Computed values

Q: What does DFT (LDA) give for a freestanding sheet of Ge2SSe [Pm] (1 layer)?
A: The mean electron mass is 0.22 m_e.

Q: What does PBE+D3(BJ) give for a freestanding sheet of CdI2-type MgI2 [P-3m1] (2 layers) (remark: doubtful: the result may have an error that comes from the set-up or the analysis)?
A: The mean electron mass is 0.42 m_e.